Within r2SCAN+rVV10, a Si DB backed by three O atoms near the Si0.75Ge0.25(001)/SiO2 interface, Si0.75Ge0.25 strained to Si (3.6 Å into the amorphous SiO2 from interface 2, total charge 0, reaction: Si• + HCl → Si-Cl + H) (remark: one path at one site in one model; an end point may not be fully relaxed; not checked against measurements) is found to have an asymptotic reaction energy (separated reactants to separated products) of -0.62 eV.

Within LC-ωPBE, an As dangling bond (backed by three Ga) near the interface of HfO2 on GaAs(110) (1.2 Å into the GaAs from interface 2, the lower (110) face of GaAs against HfO2, total charge 0, reaction: As• + HCl → As-Cl + H) (remark: one path at one site in one model; not checked against measurements) is found to have an asymptotic reaction energy (separated reactants to separated products) of 2.22 eV.